Calculated properties

BaAuInSn2 (I4mm) by r²SCAN => mean Bader basin volume (Ba) 28.6 Å³, mean Bader basin volume (Au) 29.2 Å³, mean Bader basin volume (In) 26.8 Å³, mean Bader basin volume (Sn) 28.6 Å³
Ta$_{5}$Si$_{3}$B (P6$_{3}$/mcm, No. 193) by r²SCAN => mean Bader basin volume (Ta) 13.8 Å³, mean Bader basin volume (Si) 16.9 Å³, mean Bader basin volume (B) 11.0 Å³
Pt$_{7}$PdSi$_{2}$ (I4/mmm, No. 139) by r²SCAN => mean Bader basin volume (Pd) 14.2 Å³, mean Bader basin volume (Pt) 17.9 Å³, mean Bader basin volume (Si) 6.9 Å³
Ba8Pt3P (R-3m) by r2SCAN+rVV10 => mean Bader basin volume (Ba) 46.8 Å³, mean Bader basin volume (Pt) 44.4 Å³, mean Bader basin volume (P) 42.2 Å³
TaTe2 (R-3m) by r2SCAN+rVV10 => mean Bader basin volume (Ta) 15.7 Å³, mean Bader basin volume (Te) 33.6 Å³
NiMg$_{2}$O$_{3}$ (Immm, No. 71) by r2SCAN+U => mean Bader basin volume (Mg) 4.4 Å³, mean Bader basin volume (Ni) 8.6 Å³, mean Bader basin volume (O) 12.7 Å³
Mg2ZnIn (P4/mmm) by r²SCAN => mean Bader basin volume (Mg) 7.4 Å³, mean Bader basin volume (Zn) 28.2 Å³, mean Bader basin volume (In) 37.1 Å³
Au$_{2}$P$_{7}$ (C2/m, No. 12) by r²SCAN => mean Bader basin volume (Au) 24.6 Å³, mean Bader basin volume (P) 18.2 Å³
C$_{14}$H$_{14}$F$_{6}$N$_{2}$O$_{6}$S$_{2}$ (P$\bar{1}$, No. 2) by r2SCAN+rVV10 => mean Bader basin volume (C) 8.9 Å³, mean Bader basin volume (H) 5.4 Å³, mean Bader basin volume (O) 18.0 Å³, mean Bader basin volume (N) 12.7 Å³, mean Bader basin volume (S) 4.8 Å³, mean Bader basin volume (F) 15.2 Å³
Pd$_{3}$Y$_{2}$Ca (P4/mmm, No. 123) by r²SCAN => mean Bader basin volume (Ca) 14.3 Å³, mean Bader basin volume (Y) 15.2 Å³, mean Bader basin volume (Pd) 28.4 Å³
MnYSiN (P4/nmm, No. 129) by r²SCAN => mean Bader basin volume (Y) 13.7 Å³, mean Bader basin volume (Mn) 12.6 Å³, mean Bader basin volume (Si) 14.5 Å³, mean Bader basin volume (N) 16.1 Å³
PbK$_{3}$Cs$_{3}$I$_{8}$ (R$\bar{3}$m, No. 166) by r2SCAN+rVV10 => mean Bader basin volume (Cs) 41.1 Å³, mean Bader basin volume (K) 23.3 Å³, mean Bader basin volume (Pb) 27.4 Å³, mean Bader basin volume (I) 59.4 Å³
AuPd$_{2}$Mg$_{3}$Sc$_{3}$ (P$\bar{6}$2m, No. 189) by r²SCAN => mean Bader basin volume (Sc) 12.9 Å³, mean Bader basin volume (Mg) 6.9 Å³, mean Bader basin volume (Pd) 37.3 Å³, mean Bader basin volume (Au) 41.8 Å³
C$_{7}$H$_{6}$BNO$_{2}$ (P2$_{1}$/c, No. 14) by r2SCAN+rVV10 => mean Bader basin volume (C) 10.6 Å³, mean Bader basin volume (H) 4.6 Å³, mean Bader basin volume (B) 2.0 Å³, mean Bader basin volume (O) 18.5 Å³, mean Bader basin volume (N) 21.0 Å³
Cu$_{4}$Pd$_{15}$Rh (P4/mmm, No. 123) by r²SCAN => mean Bader basin volume (Rh) 14.7 Å³, mean Bader basin volume (Pd) 15.1 Å³, mean Bader basin volume (Cu) 11.2 Å³
Ir$_{3}$FeZr$_{2}$ (R$\bar{3}$m, No. 166) by r²SCAN => mean Bader basin volume (Zr) 13.4 Å³, mean Bader basin volume (Fe) 11.1 Å³, mean Bader basin volume (Ir) 20.0 Å³
BiFe$_{3}$Y$_{3}$ (P6$_{3}$/m, No. 176) by r²SCAN => mean Bader basin volume (Y) 19.0 Å³, mean Bader basin volume (Fe) 19.7 Å³, mean Bader basin volume (Bi) 45.6 Å³
Np$_{3}$LaNa$_{4}$Se$_{8}$ (R$\bar{3}$m, No. 166) by r2SCAN+rVV10 => mean Bader basin volume (Na) 9.7 Å³, mean Bader basin volume (La) 21.7 Å³, mean Bader basin volume (Np) 22.2 Å³, mean Bader basin volume (Se) 38.1 Å³
Mg$_{2}$K$_{3}$H$_{7}$ (I4/mmm, No. 139) by r²SCAN => mean Bader basin volume (K) 20.6 Å³, mean Bader basin volume (Mg) 6.1 Å³, mean Bader basin volume (H) 14.0 Å³
AuMn$_{2}$Hf$_{3}$ (P4/mmm, No. 123) by r²SCAN => mean Bader basin volume (Hf) 16.1 Å³, mean Bader basin volume (Mn) 18.3 Å³, mean Bader basin volume (Au) 24.3 Å³
RhNa$_{2}$Rb$_{3}$F$_{9}$ (P$\bar{3}$m1, No. 164) by r²SCAN => mean Bader basin volume (Rb) 25.0 Å³, mean Bader basin volume (Na) 7.9 Å³, mean Bader basin volume (Rh) 10.4 Å³, mean Bader basin volume (F) 15.7 Å³
calcium hexafluoroplatinate (CaPtF$_{6}$) (R$\bar{3}$, No. 148) by r²SCAN => mean Bader basin volume (Ca) 12.1 Å³, mean Bader basin volume (Pt) 12.2 Å³, mean Bader basin volume (F) 15.5 Å³
Zn$_{2}$YBaGe$_{2}$ (P6$_{3}$/mmc, No. 194) by r²SCAN => mean Bader basin volume (Ba) 29.1 Å³, mean Bader basin volume (Y) 16.5 Å³, mean Bader basin volume (Zn) 19.8 Å³, mean Bader basin volume (Ge) 28.2 Å³
V$_{4}$Bi$_{6}$SrO$_{20}$ (P$\bar{1}$, No. 2) by r²SCAN => mean Bader basin volume (Sr) 16.5 Å³, mean Bader basin volume (Bi) 18.8 Å³, mean Bader basin volume (V) 7.5 Å³, mean Bader basin volume (O) 15.1 Å³